1. rhombohedral BiFeO3 (R3c): PW91 (remark: not the ground state) net magnetic moment μ 0.73 μ_B/atom [experimental value: BiFeO3 (perovskite): saturation moment per atom = 0.01 μB (in a saturating field, 5 K, weak ferromagnetism of canted antiferromagnet, epitaxial film, SQUID magnetometry)]
2. CaRuO3 (I4/mcm): r²SCAN+rVV10 net magnetic moment μ 0.40 μ_B/atom